Crystal  Case  Theory  Remark  Calculated mean energy of the second-lowest impurity band in the gap (above the valence band edge) [eV]  Calculated bottom of the second-lowest impurity band in the gap (above the valence band edge) [eV]  Calculated top of the second-lowest impurity band in the gap (above the valence band edge) [eV]  Filling of the second-lowest impurity band in the gap [%]  Share on Te of the second-lowest impurity band in the gap [%]  Share on Te's neighbors of the second-lowest impurity band in the gap [%]
Te-doped 4H-SiC (P6₃mc, 0.781% of C sites substituted, 3.8×10²⁰ cm⁻³)  periodic dopant array (neutral), hexagonal site, first shell 4 Si, lattice not relaxed for doping (undoped r2SCAN), Cs point group at the site, without SOC  TASK on r2SCAN geometries  not checked against measurements; another form is close in energy, and other methods may prefer it  2.26  2.01  2.39  100  5  24